DFT results

## Nb2MoGa2 (P4/mbm), neutral H interstitial, 30-atom cell, from the pure elements
r2SCAN-L results
remark: doubtful: it includes the strain energy of another functional's geometry
ΔE_f: -0.36 eV